Relaxed structures from a DFT study of these cases:
- bis(ethylcyclopentadienyl)ruthenium adsorbed on a full inhibitor layer of pyridine (bound by pyridine → pyridine*; 1.9 per nm²) on a disordered RuO2 layer on Ru(0001), with 3.8 OH per nm² (a model of ruthenium's native oxide)
- the reaction Ru(EtCp)2 → C14H17Ru* + H* (by C-H scission, and then H2O leaves to the gas; Ru(EtCp)2 = bis(ethylcyclopentadienyl)ruthenium) at a full inhibitor layer of pyridine (bound by pyridine → pyridine*; 1.9 per nm²) on a disordered RuO2 layer on Ru(0001), with 3.8 OH per nm² (a model of ruthenium's native oxide)
- the reaction O-H* + Ru(EtCp)2 → O-Ru(EtCp)* + EtCpH (Ru(EtCp)2 = bis(ethylcyclopentadienyl)ruthenium) at a full inhibitor layer of pyridine (bound by pyridine → pyridine*; 1.9 per nm²) on a disordered RuO2 layer on Ru(0001), with 3.8 OH per nm² (a model of ruthenium's native oxide)
- bis(ethylcyclopentadienyl)ruthenium adsorbed on a full inhibitor layer of pyridine (bound by pyridine → pyridine*; 1.9 per nm²), less one molecule per cell, on a disordered RuO2 layer on Ru(0001), with 3.8 OH per nm² (a model of ruthenium's native oxide)
- the reaction Ru(EtCp)2 → C14H17Ru* + H* (by C-H scission, and then H2O leaves to the gas; Ru(EtCp)2 = bis(ethylcyclopentadienyl)ruthenium) at a full inhibitor layer of pyridine (bound by pyridine → pyridine*; 1.9 per nm²), less one molecule per cell, on a disordered RuO2 layer on Ru(0001), with 3.8 OH per nm² (a model of ruthenium's native oxide)
- the reaction O-H* + Ru(EtCp)2 → O-Ru(EtCp)* + EtCpH (Ru(EtCp)2 = bis(ethylcyclopentadienyl)ruthenium) at a full inhibitor layer of pyridine (bound by pyridine → pyridine*; 1.9 per nm²), less one molecule per cell, on a disordered RuO2 layer on Ru(0001), with 3.8 OH per nm² (a model of ruthenium's native oxide)

They can include metastable forms and reference structures, such as a clean host or a free molecule. Learned potentials proposed many of the starting structures, and made any amorphous part.

A slab (C15H21N3O35Ru91, net moment 5.8 μB), relaxed in r2SCAN+rVV10 with the first 25 atoms held:
165
Lattice="13.485 0 0 -6.7425 11.6784 0 0 0 27.5" pbc="T T F"
Ru 1.348 0.779 6
Ru 4.045 0.779 6
Ru 6.742 0.779 6
Ru 9.439 0.779 6
Ru 12.136 0.779 6
Ru 0 3.114 6
Ru 2.697 3.114 6
Ru 5.394 3.114 6
Ru 8.091 3.114 6
Ru 10.788 3.114 6
Ru -1.349 5.45 6
Ru 1.348 5.45 6
Ru 4.045 5.45 6
Ru 6.742 5.45 6
Ru 9.439 5.45 6
Ru -2.697 7.786 6
Ru 0 7.786 6
Ru 2.697 7.786 6
Ru 5.394 7.786 6
Ru 8.091 7.786 6
Ru -4.046 10.121 6
Ru -1.349 10.121 6
Ru 1.348 10.121 6
Ru 4.045 10.121 6
Ru 6.742 10.121 6
Ru 5.391 1.564 8.025
Ru 1.343 3.899 8.029
Ru 9.426 3.876 8.018
Ru -2.677 6.225 8.023
Ru -0.023 6.241 8.038
Ru 2.724 6.239 8.05
Ru 8.081 6.254 8.037
Ru -1.354 8.565 8.044
Ru 1.349 8.563 8.035
Ru 6.745 8.559 8.036
Ru -5.371 10.914 8.036
Ru -2.709 10.893 8.034
Ru 0.007 1.539 8.072
Ru 8.102 1.55 8.073
Ru 10.783 1.531 8.072
Ru 2.672 1.568 8.072
Ru -1.357 3.896 8.058
Ru 4.046 3.901 8.053
Ru 6.752 3.873 8.057
Ru 5.396 6.224 8.062
Ru -4.049 8.544 8.051
Ru 4.072 8.592 8.072
Ru -0.003 10.897 8.053
Ru 2.714 10.88 8.09
Ru 5.397 10.912 8.061
Ru 9.436 5.417 10.014
Ru 1.34 5.529 10.028
Ru 6.677 0.743 10.106
Ru 4.046 0.869 10.101
Ru 5.4 3.085 10.111
Ru 10.73 3.083 10.057
Ru -0.027 3.182 10.075
Ru 2.626 3.173 10.143
Ru 6.76 5.408 10.08
Ru 4.086 5.465 10.149
Ru -2.706 7.722 10.092
Ru -0.03 7.799 10.112
Ru 2.771 7.797 10.105
Ru -3.975 10.048 10.113
Ru 1.243 10.027 10.127
Ru -1.305 10.124 10.123
Ru 6.828 10.256 10.061
Ru 1.319 0.84 10.216
Ru 9.436 0.849 10.217
Ru 12.175 0.852 10.209
Ru 8.108 3.032 10.158
Ru -1.31 5.447 10.207
Ru 5.428 7.71 10.16
Ru 8.143 7.795 10.165
Ru 4.242 10.071 10.274
O 2.576 10.732 11.391
O -0.669 4.227 11.785
O 9.053 2.072 11.9
O 9.526 5.003 11.903
O -2.82 9.79 11.856
O 6.516 0.474 12.005
O 4.022 1.309 11.979
O 6.708 5.033 12.04
O 1.146 6.058 11.984
O 2.278 3.455 12.092
O 5.611 7.46 12.12
O 2.972 7.926 12.099
O 1.337 1.08 12.219
O 11.997 1.24 12.154
O 8.36 7.627 12.23
O 5.049 10.077 12.192
Ru -3.907 11.512 12.307
Ru 6.525 11.463 12.321
Ru 4.156 3.249 12.363
O 4.106 5.288 12.363
Ru 6.746 8.981 12.36
Ru 7.062 2.272 12.593
Ru -3.076 7.929 12.649
Ru 1.642 9.306 12.631
Ru -2.178 5.405 12.729
Ru -0.335 7.439 12.683
Ru -0.884 10.325 12.747
O -5.393 10.362 12.872
Ru 0.851 4.491 13.133
Ru 8.16 5.712 13.12
Ru 2.612 6.399 13.25
O 5.463 2.639 13.531
Ru 5.725 5.979 13.468
O -1.514 8.613 13.614
O 8.044 3.781 13.652
O 10.99 3.8 13.825
O -0.544 5.77 13.805
O -3.48 6.397 13.819
O 1.241 7.791 13.823
O 0.704 10.478 13.765
O 0.2 2.952 13.933
O -2.449 11.243 13.858
H 7.903 0.393 14.03
H 4.608 0.465 14.043
Ru 9.514 2.487 13.995
Ru 11.976 2.087 14.079
H 4.333 9.429 14.148
O 7.827 1.362 14.23
O 13.123 0.406 14.387
O 10.484 0.916 14.441
O 7.229 6.649 14.472
O 4.196 6.872 14.505
N 6.345 9.19 14.468
H 0.522 0.768 14.555
O 2.246 4.844 14.596
H 5.641 3.838 14.681
H -5.134 9.037 14.932
C 5.102 9.398 14.906
O 5.501 4.762 14.952
H 4.14 6.249 15.25
C 7.362 9.193 15.342
H 1.771 5.179 15.368
H 9.521 5.014 15.515
H -1.052 4.566 15.651
N 9.269 3.005 15.942
N -1.343 2.557 16.044
C 9.184 4.307 16.262
C 4.822 9.591 16.25
C -1.07 3.815 16.433
H 8.955 1.048 16.495
H 11.898 0.582 16.555
H 3.793 9.745 16.551
C 7.161 9.389 16.694
C 8.875 2.074 16.827
C 12.104 1.568 16.95
C 5.864 9.58 17.16
H 8.012 9.383 17.362
C 8.684 4.719 17.484
H 8.604 5.779 17.683
C -0.844 4.12 17.763
H -0.64 5.147 18.039
C 8.383 2.422 18.07
H 5.676 9.722 18.218
C 12.326 1.812 18.293
C 8.273 3.767 18.404
C -0.888 3.107 18.713
H 8.071 1.642 18.752
H 12.286 0.987 18.994
H 7.862 4.064 19.361
H -0.711 3.324 19.759

A slab (C29H39N3O35Ru92, net moment 3.4 μB), relaxed in r2SCAN+rVV10 with the first 25 atoms held:
198
Lattice="13.485 0 0 -6.7425 11.6784 0 0 0 30" pbc="T T F"
Ru 1.348 0.779 6
Ru 4.045 0.779 6
Ru 6.742 0.779 6
Ru 9.439 0.779 6
Ru 12.136 0.779 6
Ru 0 3.114 6
Ru 2.697 3.114 6
Ru 5.394 3.114 6
Ru 8.091 3.114 6
Ru 10.788 3.114 6
Ru -1.349 5.45 6
Ru 1.348 5.45 6
Ru 4.045 5.45 6
Ru 6.742 5.45 6
Ru 9.439 5.45 6
Ru -2.697 7.786 6
Ru 0 7.786 6
Ru 2.697 7.786 6
Ru 5.394 7.786 6
Ru 8.091 7.786 6
Ru -4.046 10.121 6
Ru -1.349 10.121 6
Ru 1.348 10.121 6
Ru 4.045 10.121 6
Ru 6.742 10.121 6
Ru 5.392 1.562 8.022
Ru 1.342 3.899 8.031
Ru 9.427 3.877 8.017
Ru -2.679 6.225 8.021
Ru -0.023 6.24 8.038
Ru 2.721 6.236 8.046
Ru 8.08 6.253 8.037
Ru -4.051 8.542 8.045
Ru -1.354 8.565 8.042
Ru 1.348 8.564 8.039
Ru 6.745 8.558 8.038
Ru -5.374 10.914 8.034
Ru -2.708 10.895 8.033
Ru 0.006 1.541 8.075
Ru 8.103 1.55 8.076
Ru 10.784 1.532 8.071
Ru 2.676 1.568 8.077
Ru -1.357 3.897 8.06
Ru 4.046 3.897 8.051
Ru 6.756 3.873 8.06
Ru 5.396 6.223 8.06
Ru 4.073 8.592 8.071
Ru -0.003 10.898 8.053
Ru 2.715 10.88 8.093
Ru 5.395 10.912 8.065
Ru 9.431 5.419 10.018
Ru 1.338 5.529 10.031
Ru 6.678 0.744 10.109
Ru 4.051 0.873 10.115
Ru 5.413 3.078 10.108
Ru 10.732 3.082 10.059
Ru -0.029 3.186 10.079
Ru 2.622 3.169 10.148
Ru 6.756 5.409 10.083
Ru 4.078 5.47 10.141
Ru -2.71 7.723 10.085
Ru -0.032 7.8 10.109
Ru 2.768 7.8 10.098
Ru 1.244 10.029 10.127
Ru -3.984 10.05 10.097
Ru -1.304 10.119 10.124
Ru 6.823 10.256 10.063
Ru 1.318 0.839 10.217
Ru 12.172 0.849 10.214
Ru 9.44 0.85 10.218
Ru 8.112 3.032 10.164
Ru -1.309 5.45 10.205
Ru 5.426 7.708 10.158
Ru 8.143 7.794 10.164
Ru 4.246 10.066 10.284
O 2.58 10.735 11.393
O -0.69 4.264 11.784
O -2.788 9.78 11.824
O 9.081 2.063 11.916
O 9.5 5.029 11.91
O 6.536 0.458 12.009
O 4.037 1.331 11.997
O 6.672 5.043 12.039
O 1.141 6.08 11.993
O 2.252 3.476 12.092
O 5.633 7.451 12.125
O 2.974 7.964 12.093
O 1.344 1.082 12.214
O 11.987 1.241 12.168
O 8.344 7.623 12.245
O 5.052 10.073 12.221
Ru 4.137 3.302 12.332
O 4.07 5.344 12.335
Ru -3.899 11.504 12.269
Ru 6.519 11.465 12.318
Ru 6.758 8.977 12.37
Ru 7.085 2.268 12.571
Ru -3.089 7.935 12.646
Ru 1.651 9.332 12.639
Ru -2.195 5.428 12.726
Ru -0.341 7.464 12.691
Ru -0.869 10.302 12.738
O -5.376 10.371 12.831
Ru 0.865 4.531 13.141
Ru 8.121 5.72 13.124
Ru 2.607 6.423 13.266
O 5.508 2.736 13.459
Ru 5.656 6.005 13.46
O 8.022 3.784 13.647
O -1.532 8.614 13.627
O 10.969 3.806 13.789
O -0.56 5.8 13.803
O -3.509 6.411 13.824
O 1.246 7.815 13.839
O 0.698 10.476 13.793
O -2.419 11.207 13.829
O 0.169 2.973 13.866
H 4.651 0.431 13.954
Ru 9.493 2.512 14.018
H 7.888 0.417 14.086
H 2.931 1.745 14.07
Ru 11.963 2.106 14.074
O 7.797 1.386 14.274
O 13.134 0.431 14.377
O 4.194 7.048 14.393
H 4.529 9.62 14.385
H 0.546 0.765 14.521
O 10.485 0.949 14.507
O 2.259 4.962 14.548
O 7.148 6.56 14.537
N 6.536 9.197 14.501
H 5.568 3.895 14.797
H -4.926 8.862 14.76
C 5.387 9.6 15.044
C 3.023 1.932 15.128
O 5.141 4.729 15.057
C 7.654 9.205 15.244
H 4.103 6.755 15.32
H 9.311 5.097 15.371
H 5.205 1.701 15.585
H -1.208 4.685 15.584
H 0.919 2.424 15.669
C 4.197 1.87 15.939
N 9.347 3.106 15.944
C 1.927 2.262 15.99
N -1.322 2.665 16.031
Ru 3.292 3.912 16.001
H 1.563 6.819 16.091
C 9.233 4.419 16.208
C -1.152 3.952 16.382
C 5.317 10.025 16.363
H 12.163 0.697 16.594
C 7.664 9.637 16.556
H 9.37 1.183 16.666
H 3.588 8.35 16.771
H 4.365 10.364 16.751
C 12.274 1.705 16.964
C 9.292 2.224 16.954
H 6.309 5.819 17.082
C 2.052 6.705 17.066
C 3.405 7.344 17.112
H 6.133 7.553 17.12
H -4.889 9.639 17.106
C 6.469 10.056 17.129
C 3.842 2.127 17.288
C 2.44 2.397 17.302
C 9.07 4.89 17.498
C 2.337 5.28 17.474
C 4.351 6.46 17.504
H 6.606 1.699 17.559
H 8.974 5.957 17.648
C 5.826 6.639 17.623
C -0.921 4.311 17.699
C 3.709 5.174 17.789
H 1.369 7.162 17.797
H 6.239 3.388 17.884
H -0.815 5.361 17.94
H 1.559 4.718 17.967
H 1.87 2.643 18.185
H 6.443 10.398 18.158
C -0.951 1.998 18.289
C 6.141 2.374 18.279
C 9.19 2.638 18.268
C 4.689 2.014 18.506
H 4.135 4.499 18.52
C 9.066 3.992 18.553
C -0.819 3.326 18.672
H 4.616 0.98 18.866
H 12.62 1.191 19.005
H 9.188 1.894 19.054
C 6.29 6.664 19.081
H 7.369 6.822 19.148
H 6.704 2.308 19.209
H 4.256 2.629 19.302
H 8.961 4.335 19.575
H 6.06 5.724 19.59
H 5.798 7.469 19.633
H -0.629 3.59 19.706

A slab (C22H29N3O35Ru92, net moment 4.3 μB), relaxed in r2SCAN+rVV10 with the first 25 atoms held:
181
Lattice="13.485 0 0 -6.7425 11.6784 0 0 0 30" pbc="T T F"
Ru 1.348 0.779 6
Ru 4.045 0.779 6
Ru 6.742 0.779 6
Ru 9.439 0.779 6
Ru 12.136 0.779 6
Ru 0 3.114 6
Ru 2.697 3.114 6
Ru 5.394 3.114 6
Ru 8.091 3.114 6
Ru 10.788 3.114 6
Ru -1.349 5.45 6
Ru 1.348 5.45 6
Ru 4.045 5.45 6
Ru 6.742 5.45 6
Ru 9.439 5.45 6
Ru -2.697 7.786 6
Ru 0 7.786 6
Ru 2.697 7.786 6
Ru 5.394 7.786 6
Ru 8.091 7.786 6
Ru -4.046 10.121 6
Ru -1.349 10.121 6
Ru 1.348 10.121 6
Ru 4.045 10.121 6
Ru 6.742 10.121 6
Ru 5.393 1.564 8.019
Ru 1.344 3.898 8.029
Ru 6.752 3.876 8.035
Ru 9.426 3.876 8.027
Ru -2.674 6.224 8.026
Ru -0.022 6.238 8.038
Ru 2.724 6.236 8.046
Ru 8.088 6.254 8.038
Ru -4.048 8.543 8.046
Ru -1.349 8.563 8.045
Ru 1.352 8.562 8.04
Ru 6.747 8.559 8.036
Ru -5.374 10.914 8.037
Ru -2.706 10.887 8.028
Ru 0.007 1.538 8.077
Ru 10.778 1.534 8.078
Ru 2.669 1.566 8.062
Ru 8.102 1.552 8.08
Ru -1.358 3.898 8.058
Ru 4.049 3.894 8.056
Ru 5.396 6.229 8.054
Ru 4.07 8.593 8.071
Ru -0.003 10.892 8.058
Ru 2.715 10.885 8.099
Ru 5.394 10.913 8.062
Ru 9.443 5.422 10.028
Ru 1.34 5.52 10.026
Ru 6.677 0.742 10.106
Ru 4.048 0.866 10.076
Ru 5.466 3.069 10.094
Ru 10.741 3.091 10.062
Ru -0.034 3.187 10.078
Ru 2.614 3.162 10.134
Ru 6.765 5.409 10.059
Ru 4.093 5.458 10.141
Ru -2.705 7.725 10.089
Ru 5.436 7.715 10.149
Ru -0.021 7.792 10.116
Ru 2.772 7.79 10.107
Ru 1.245 10.023 10.137
Ru -3.983 10.056 10.102
Ru -1.304 10.112 10.138
Ru 6.823 10.26 10.061
Ru 1.319 0.839 10.235
Ru 9.422 0.854 10.236
Ru 12.169 0.852 10.209
Ru 8.093 3.019 10.187
Ru -1.304 5.443 10.221
Ru 8.149 7.798 10.165
Ru 4.242 10.073 10.276
O 2.579 10.734 11.399
O -0.677 4.235 11.81
O -2.776 9.795 11.836
O 4.02 1.292 11.938
O 8.907 2.109 11.931
O 9.527 5.005 11.923
O 6.517 0.51 12.022
O 6.729 5.091 12.012
O 1.17 6.028 11.99
O 2.25 3.444 12.075
O 5.613 7.502 12.108
O 2.985 7.931 12.103
O 1.345 1.097 12.237
O 11.986 1.255 12.156
O 8.373 7.645 12.235
O 5.058 10.095 12.188
Ru 4.144 3.245 12.318
O 4.118 5.293 12.298
Ru -3.911 11.504 12.281
Ru 6.531 11.485 12.321
Ru 6.763 9 12.355
Ru -3.051 7.937 12.646
Ru 1.66 9.295 12.646
Ru 6.983 2.306 12.667
Ru -2.169 5.414 12.743
Ru -0.302 7.428 12.702
Ru -0.852 10.34 12.744
O -5.383 10.379 12.891
Ru 0.917 4.471 13.148
Ru 8.156 5.755 13.127
Ru 2.648 6.349 13.231
Ru 5.697 6.015 13.388
O 5.244 2.462 13.649
O -1.485 8.62 13.607
O 7.936 3.835 13.745
O 10.961 3.82 13.839
O -0.526 5.781 13.812
O -3.479 6.421 13.828
O 1.28 7.766 13.832
O 0.728 10.484 13.773
O -2.387 11.281 13.826
H 4.665 0.527 13.868
Ru 9.455 2.541 14.042
O 0.197 2.962 13.96
H 7.877 0.445 14.097
Ru 11.942 2.1 14.082
H 4.347 9.463 14.146
O 7.769 1.403 14.323
O 13.094 0.419 14.389
H 0.484 0.804 14.547
O 10.461 0.963 14.461
O 2.464 4.771 14.472
O 7.197 6.635 14.486
O 4.208 6.9 14.466
N 6.355 9.194 14.467
H 6.348 4.174 14.879
O 5.52 4.692 14.911
H -5.128 9.007 14.93
C 5.115 9.412 14.905
Ru 3.972 3.326 15.003
H 2.588 0.689 15.207
H 4.107 6.402 15.29
C 7.371 9.175 15.341
H -1.101 4.6 15.629
H 9.479 5.055 15.554
C 2.986 1.496 15.804
H 1.317 2.948 15.949
N -1.364 2.588 16.044
N 9.263 3.038 15.977
H 5.119 0.865 16.091
C 2.315 2.662 16.243
C 4.327 1.568 16.312
C 9.164 4.341 16.305
C 4.834 9.594 16.252
C -1.095 3.853 16.416
H 9.005 1.076 16.54
H 11.934 0.611 16.576
H 3.808 9.759 16.553
C 7.171 9.36 16.695
C 8.905 2.1 16.873
C 12.139 1.603 16.957
C 3.221 3.474 17.026
H 2.269 5.344 16.956
C 4.467 2.76 17.065
H 4.808 5.709 17.201
C 5.876 9.562 17.162
H 8.022 9.337 17.364
H 5.384 3.109 17.518
C 8.679 4.742 17.537
C -0.816 4.169 17.734
C 2.893 4.785 17.663
H 8.591 5.801 17.741
H -0.605 5.199 17.991
C 4.126 5.598 18.048
C 8.431 2.439 18.126
H 5.689 9.697 18.222
C -1.066 1.857 18.287
H 3.842 6.592 18.396
C 8.3 3.782 18.465
H 2.271 4.611 18.55
C -0.798 3.16 18.688
H 8.156 1.652 18.816
H 4.686 5.111 18.851
H 12.43 1.035 18.991
H 7.908 4.071 19.433
H -0.573 3.383 19.724

A slab (C29H37N3O34Ru92, net moment 5.1 μB), relaxed in r2SCAN+rVV10 with the first 25 atoms held:
195
Lattice="13.485 0 0 -6.7425 11.6784 0 0 0 30" pbc="T T F"
Ru 1.348 0.779 6
Ru 4.045 0.779 6
Ru 6.742 0.779 6
Ru 9.439 0.779 6
Ru 12.136 0.779 6
Ru 0 3.114 6
Ru 2.697 3.114 6
Ru 5.394 3.114 6
Ru 8.091 3.114 6
Ru 10.788 3.114 6
Ru -1.349 5.45 6
Ru 1.348 5.45 6
Ru 4.045 5.45 6
Ru 6.742 5.45 6
Ru 9.439 5.45 6
Ru -2.697 7.786 6
Ru 0 7.786 6
Ru 2.697 7.786 6
Ru 5.394 7.786 6
Ru 8.091 7.786 6
Ru -4.046 10.121 6
Ru -1.349 10.121 6
Ru 1.348 10.121 6
Ru 4.045 10.121 6
Ru 6.742 10.121 6
Ru 5.386 1.562 8.049
Ru -1.359 3.903 8.049
Ru 1.343 3.894 8.031
Ru 6.744 3.876 8.037
Ru 9.442 3.885 7.992
Ru -2.674 6.233 8.021
Ru -0.027 6.241 8.034
Ru 2.712 6.237 8.038
Ru 5.383 6.235 8.038
Ru 8.086 6.266 8.025
Ru -1.36 8.568 8.04
Ru 1.348 8.561 8.032
Ru 6.742 8.556 8.042
Ru -5.375 10.911 8.04
Ru -2.708 10.908 8.038
Ru -0.004 10.893 8.044
Ru 0.001 1.537 8.079
Ru 8.107 1.543 8.072
Ru 10.786 1.53 8.089
Ru 2.681 1.572 8.087
Ru 4.036 3.884 8.074
Ru -4.051 8.549 8.056
Ru 4.069 8.592 8.071
Ru 2.714 10.895 8.099
Ru 5.396 10.915 8.068
Ru 6.76 5.441 10.019
Ru 9.435 5.411 9.992
Ru 1.324 5.521 10.023
Ru 6.687 0.718 10.128
Ru 5.476 3.072 10.135
Ru 8.111 3.104 10.068
Ru 10.73 3.098 10.064
Ru -0.038 3.185 10.07
Ru 4.066 5.461 10.121
Ru -2.714 7.728 10.096
Ru -0.042 7.802 10.101
Ru 2.76 7.79 10.093
Ru 1.243 10.015 10.115
Ru -3.974 10.057 10.117
Ru -1.3 10.113 10.113
Ru 6.822 10.237 10.069
Ru 1.338 0.823 10.203
Ru 4.035 0.903 10.174
Ru 12.171 0.853 10.245
Ru 2.558 3.171 10.164
Ru -1.329 5.455 10.22
Ru 5.404 7.708 10.155
Ru 8.139 7.799 10.182
Ru 9.478 0.877 10.282
Ru 4.243 10.061 10.284
O 2.565 10.665 11.398
O -0.724 4.207 11.779
O 9.487 4.953 11.875
O 6.761 5.169 11.923
O -2.869 9.711 11.858
O 6.535 0.372 12.014
O 1.062 6.063 11.972
O 3.974 1.365 12.063
O 2.919 7.931 12.089
O 1.351 1.031 12.213
O 12.059 1.211 12.215
O 9.365 1.6 12.19
O 5.84 2.968 12.174
O 2.134 3.478 12.153
O 5.504 7.482 12.152
O 5.058 10.057 12.215
O 4.025 5.354 12.27
O 8.31 7.543 12.301
Ru 6.542 11.42 12.339
Ru -3.882 11.496 12.328
Ru 7.452 2.064 12.411
Ru 4.007 3.373 12.406
Ru 6.757 8.937 12.377
Ru 1.589 9.294 12.623
Ru -2.227 5.338 12.749
Ru -0.405 7.432 12.679
Ru -3.131 7.866 12.681
Ru -0.924 10.245 12.755
O -5.365 10.323 12.879
Ru 0.755 4.508 13.145
Ru 8.148 5.627 13.149
Ru 2.533 6.4 13.224
Ru 5.69 5.948 13.32
O 8.127 3.621 13.549
O -1.583 8.565 13.651
O 10.995 3.685 13.821
O -0.63 5.786 13.828
O 1.184 7.778 13.826
O 0.64 10.405 13.806
O -3.528 6.309 13.857
O -2.487 11.134 13.851
O 0.179 2.949 13.95
H 4.56 0.331 14.142
Ru 9.584 2.332 14.107
H 7.945 0.282 14.179
Ru 12.026 2.016 14.155
H 4.503 9.799 14.228
O 13.208 0.347 14.434
O 7.886 1.252 14.353
C 4.069 2.777 14.388
O 4.157 6.782 14.431
H 4.29 7.74 14.439
N 6.415 9.084 14.495
H 0.623 0.675 14.572
O 2.108 4.929 14.598
O 7.053 6.262 14.612
O 10.591 0.815 14.653
H 1.942 2.219 14.762
H 6.254 2.741 14.915
H 8.358 8.525 14.911
C 2.98 2.109 15.046
C 5.236 9.504 14.975
C 5.252 2.4 15.116
C 7.412 8.819 15.347
H 1.654 5.317 15.359
H 9.513 4.985 15.481
H -1.119 4.539 15.7
N 9.356 2.991 16.018
C 3.474 1.266 16.093
C 4.898 1.45 16.134
N -1.232 2.517 16.114
H -4.096 11.021 16.207
C 9.303 4.305 16.297
C 4.984 9.59 16.333
H 4.018 6.236 16.446
C -1.028 3.793 16.483
H 12.196 0.533 16.647
Ru 3.961 3.321 16.593
H 9.158 1.059 16.69
C 7.243 8.917 16.718
H 4.002 9.908 16.661
C 2.647 0.255 16.819
H 1.608 0.604 16.845
H 5.591 0.958 16.803
C 12.359 1.535 17.024
C 9.118 2.097 16.993
C 3.963 5.453 17.186
C 6.004 9.284 17.223
H 1.757 5.12 17.444
H 8.078 8.695 17.371
C 9.023 4.763 17.572
H 6.117 5.001 17.572
C 2.772 4.836 17.675
H 8.981 5.831 17.745
C -0.738 4.124 17.794
C 5.077 4.781 17.768
H -0.608 5.166 18.057
H -2.6 11.232 18.231
C -3.629 11.597 18.228
C -0.809 1.801 18.344
C 8.862 2.492 18.291
H 5.838 9.336 18.293
C 4.582 3.745 18.629
C 3.151 3.788 18.567
C 8.81 3.848 18.593
C -0.616 3.117 18.743
H -4.258 10.821 18.671
H 3.069 0.801 18.869
H 12.766 0.979 19.043
H 6.314 2.579 18.989
H 8.697 1.739 19.051
H 2.477 3.138 19.108
C 5.403 2.868 19.517
H 8.598 4.18 19.601
H 4.858 1.944 19.728
H -0.374 3.355 19.771
H 6.302 4.498 20.635
C 5.763 3.568 20.83
H 4.864 3.825 21.393
H 6.389 2.933 21.462
